First-principles data

Q: What does r2SCAN+rVV10 give for C2H6BiN9OS in P-1?
A: The in-plane conduction-band effective mass is 1.3 m_e, the DOS effective mass md* of the conduction band is 3.8 m_e, the CB effective density of states at room temperature is 1.8e+20 cm⁻³, the energy separation to the next conduction band is 0.18 eV, the hole effective mass mh* is 3.4 m_e and the effective mass of holes within the layers is 2.7 m_e.